Computed values

crystal & symmetry & method & remark & net moment [μB per atom] \\
\hline
Eu3CdO & Pm-3m & r2SCAN meta-GGA & - & 4.51 \\
Lu16Bi15MoO48 & R3 & r2SCAN meta-GGA & the magnetic order is undecided & 0.04 \\
BaNi$_{2}$Al$_{3}$ & P6/mmm, hexagonal & r2SCAN meta-GGA & - & 0.00 \\
Lu$_{3}$GeSe$_{2}$ & Immm, orthorhombic & r²SCAN+rVV10 & - & 0.00 \\
scheelite-type SrMoO4 & I41/a & r2SCAN meta-GGA & - & 0.00 \\
Co$_{6}$Sn$_{2}$B & Fm$\bar{3}$m, cubic & r2SCAN meta-GGA & - & 0.00 \\
PbTe$_{3}$ & P2$_{1}$/m, monoclinic & optB86b-vdW & - & 0.00 \\
VNi$_{2}$Ir & I4/mmm, tetragonal & r2SCAN meta-GGA & - & 0.32 \\
Ba$_{2}$InGaO$_{5}$ & Imma, orthorhombic & r2SCAN meta-GGA & - & 0.00 \\
Ti$_{3}$SnN & Cmcm, orthorhombic & r2SCAN meta-GGA & - & 0.00 \\
Nd$_{2}$ZnSb$_{4}$ & P$\bar{4}$m2, tetragonal & r²SCAN+rVV10 & 4f moments left out & 0.00 \\
Al$_{2}$TeS$_{2}$ & I4$_{1}$md, tetragonal & r2SCAN meta-GGA & - & 0.00 \\
Eu$_{2}$H$_{3}$I & P$\bar{3}$m1, trigonal & r²SCAN+rVV10 & the magnetic order is undecided & 2.33 \\
TiVO$_{4}$ & P2/c, monoclinic & r²SCAN+U & - & 0.17 \\
RaCu$_{2}$GeS$_{4}$ & P3$_{1}$21, trigonal & HSE06 hybrid DFT & - & 0.00 \\
silver plumbite (Ag$_{2}$PbO$_{2}$) & C2/c, monoclinic & r2SCAN meta-GGA & - & 0.00 \\
Zr$_{4}$TiSiSb$_{2}$ & I4/mcm, tetragonal & r²SCAN+rVV10 & - & 0.00 \\
Rh$_{2}$SnGe & P2$_{1}$, monoclinic & r2SCAN meta-GGA & - & 0.00 \\
CuHg$_{2}$BSe$_{4}$ & I$\bar{4}$, tetragonal & r²SCAN+rVV10 & - & 0.00 \\
Ca$_{2}$MgCu$_{2}$ & C2/c, monoclinic & r²SCAN+rVV10 & - & 0.00 \\
V2FeGe & Ama2 & r2SCAN meta-GGA & - & 0.00 \\
Ca$_{8}$La$_{8}$Mn$_{7}$Fe$_{8}$HfO$_{48}$ & P1, triclinic & r²SCAN+U & - & 0.76 \\
Mg2AuAl & Cmcm & r2SCAN meta-GGA & - & 0.00 \\
La$_{3}$AlSn$_{3}$ & C2/m, monoclinic & r2SCAN meta-GGA & - & 0.07 \\